Computed values

r²SCAN predicts that a neutral Ag-on-Sc antisite defect in Sc₂NiAg (P4/mmm) (pure-element reservoirs, 32-atom supercell) has an E_f of 0.6 eV.